DFT results

Within r2SCAN+rVV10, one Ar atom in vitreous HfO<sub>2</sub> (at the bottleneck of one simulation cell, within a ring of 5 Hf and 5 O, centered 1.59 Å from the nearest atom of the unperturbed glass, shortest contact Ar···O 2.48 Å) (remark: a learned potential made the glass; bonds of the glass change; a lower path may be missing) is found to have a hop length of 2.1 Å, a max net atomic shift over the hop (glass atoms only) of 2.4 Å, an activation energy for that single hop out of the shallower well (coarser computational settings) of 1.10 eV and a barrier height of that single hop above the lower of its two minima, at coarser numerical settings of 1.92 eV. Within DFT (LDA), polar orthorhombic Hf<sub>0.5</sub>Zr<sub>0.5</sub>O<sub>2</sub> (space group 29) with cation-site Pb at 9.38% and compensating O vacancies on 4.69% of the O sublattice (zero stress, single Zr<sub>15</sub>Hf<sub>14</sub>Pb<sub>3</sub>O<sub>61</sub> SQS, single domain, axis 1 ∥ long axis, axis 3 ∥ P (fluorite reference)) (remark: not checked against measurements) is found to have a stiffness coefficient C11 of 336 GPa, a stiffness coefficient C22 of 297 GPa, a stiffness coefficient C33 of 312 GPa, a stiffness coefficient C23 of 95 GPa, a stiffness coefficient C13 of 105 GPa and a stiffness coefficient C12 of 124 GPa. adsorbed H atom on NiSi(111) with mixed Ni–Si termination was studied in optB88-vdW//rev-vdW-DF2 (remark: the same calculation in rev-vdW-DF2 missed its lab check), where its E<sub>f</sub> [reference species: H<sub>2</sub>(g)] equals -0.61 eV. Within LAK + Landauer transport, the Si-terminated fluorite CoSi2(111) / 8.2 C atoms per nm² / Si-terminated fluorite CoSi2(111) junction (listed from the bottom up, close-packed rows parallel, the two leads aligned) (remark: the same calculation in r2SCAN missed its lab check on sharp joins of pure metals; an idealized interface) is found to have an areal resistance of 1.04 fΩ m², a mean electron reflectivity of 46.0 % and a conductance per area from the Landauer formula of 0.4431 ×10¹⁵ S/m². Si-doped monoclinic HfO<sub>2</sub> (P21/c) with 6.25% of cation sites substituted (in-plane lattice fixed to the polar phase's (001) plane at +1% biaxial strain, most stable orientation of this phase, one Hf<sub>30</sub>Si<sub>2</sub>O<sub>64</sub> special quasirandom structure) was studied in DFT (LDA) (remark: not checked against measurements), where its min(a<sub>pc</sub>, b<sub>pc</sub>, c<sub>pc</sub>) equals 4.998 Å, its intermediate pseudocubic lattice parameter equals 5.087 Å and its pseudocubic long-axis length equals 5.259 Å. Within DFT-r2SCAN, a-Al<sub>2</sub>O<sub>3</sub>/a-InGa<sub>3</sub>Zn<sub>2</sub>O<sub>8</sub> interface with a nearby oxygen vacancy (1.7 Å into the amorphous InGa3Zn2O8 from interface 2, total charge 0, reaction: the O vacancy + H2 → 2 H on its cations) (remark: one path at one site in one model; more than one step, with one saddle converged; not checked against measurements) is found to have a forward activation energy of 1.07 eV and an E<sub>TS</sub> − E<sub>FS</sub> of 1.19 eV. The reaction Hf(NMe2)4 → Hf(NMe2)3* + NMe2* (Hf(NMe2)4 = tetrakis(dimethylamido)hafnium) at a full inhibitor layer of methanesulfonic acid (bound by MeSO3H → CH3SO3* + ½ H2; 5.7 per nm²) on bare Ru(0001) (1.57 nm² cell, gas at 10 Pa) was studied in transition-state theory on r2SCAN+rVV10 (remark: not checked against measurements; a structure isn't fully relaxed; an inhibitor lifts off the surface, over an unknown barrier; from a constrained structure, not a true saddle; includes a rearrangement of the surface; the final products' energy is unknown; the inhibitors move aside, over an unknown barrier; with estimated vibrations), where its log10(r<sub>net</sub> / s⁻¹) per site at 150 °C, competing reactions neglected equals -43.7, its log10(r<sub>net</sub> / s⁻¹) per site at 250 °C, competing reactions neglected equals -36.7 and its log10(r<sub>net</sub> / s⁻¹) per site at 350 °C, competing reactions neglected equals -31.8. Within r2SCAN+rVV10//rev-vdW-DF2, the reaction CH2C(CH2)NCHC* → CH2C(CH2)N* + CHC* on Ni-terminated δ-Ni2Si(100) (axes b < a < c) (remark: not checked against measurements; the surface itself rearranges) is found to have a ΔE<sub>rxn</sub> (species adsorbed separately) of 0.13 eV. the insertion Si(CH<sub>3</sub>)<sub>4</sub>(g) + SiH<sub>2</sub>(g) → CH<sub>3</sub>SiH<sub>2</sub>Si(CH<sub>3</sub>)<sub>2</sub>CH<sub>3</sub>(g) was studied in ωB97M-V//ωB97X-D3(BJ), where its Eckart tunneling correction factor for the highest transition state at 100 °C equals 1.1, its Eckart tunneling correction factor for the highest transition state at 200 °C equals 1, its Eckart tunneling correction factor for the highest transition state at 300 °C equals 1 and its Eckart tunneling correction factor for the highest transition state at 400 °C equals 1. An O atom (neighbours Ga at 1.82 Å (which has 4 O), Zn at 1.92 Å (4 O), Zn at 1.95 Å (3 O); 3.47 Å from the defect) at an O vacancy (charge 0; the missing O was bonded to 2 In and 2 Zn; nearest metals Zn at 1.7 Å, In at 2.2 Å, In at 2.6 Å, Zn at 3.0 Å and Ga at 3.1 Å) in amorphous indium gallium zinc oxide with an atomic ratio of In:Ga:Zn = 1:1:2 was studied in DFT-r2SCAN (remark: such values missed their lab check; a learned potential made the glass), where its C_Q(¹⁷O) equals 3.79 MHz and its electric field gradient asymmetry parameter equals 0.68. EtNH2 adsorbed on bare Ge(100), with buckled dimers (p(2×2)) (non-dissociative adsorption, θ = 0.78 nm⁻²) was studied in RPBE-D3//r2SCAN+rVV10 (remark: the same calculation in r2SCAN+rVV10 missed its lab check), where its adsorption energy (negative if bound) equals -1.17 eV. The mean line of the regular Hf atoms inside the amorphous HfO2 in a stack of a-HfO<sub>2</sub> on monolayer WSe<sub>2</sub> was studied in HSE06 ΔSCF on HSE06+D3(BJ) geometries (remark: one small model of the interface), where its difference of the Hf 4f binding energy from that of gaseous HfF4 (the solid's counted from the valence band maximum of monolayer WSe2, and the gas's from the vacuum level) equals -9.31 eV.